Within r2SCAN, a Si dangling bond (backed by two O and one Si) with added NH2 near the interface of SiO2 on Si(110) (1.4 Å into the amorphous SiO2 from interface 1) (remark: one site in one model; this method missed its lab check) is found to have a N-H bond length (charge state 0) of 1.014 Å, a harmonic N-H stretch wavenumber (charge state 0) of 3524 cm-1, an anharmonic N-H stretch wavenumber (charge state 0) of 3376 cm-1, a harmonic N-D stretch wavenumber (charge state 0) of 2575 cm-1 and an anharmonic N-D stretch wavenumber (charge state 0) of 2495 cm-1.